Calculated properties

Task: estimate the r²SCAN result for Ag4 Ba5 Mg1 (space group P4/mmm).
Answer: bare Drude plasma energy 3.84 eV, lowest volume plasmon energy Ep 6.68 eV, solar absorptivity of the opaque material 48 %, visible light transmittance of a 10 nm film 40 %, width of the hyperbolic frequency range 0.00 eV and average interband ε₂ between 800 and 2500 nm 8.5

Q: What does r²SCAN give for NbNi2Rh (space group Pmmn)?
A: The bare Drude plasma energy is 2.80 eV, the smallest eigenvalue of the unscreened plasma frequency tensor is 2.63 eV, the lowest volume plasmon energy Ep is 14.60 eV, the solar absorptivity of the opaque material is 38 %, the visible light transmittance of a 10 nm film is 10 % and the width of the hyperbolic frequency range is 0.00 eV.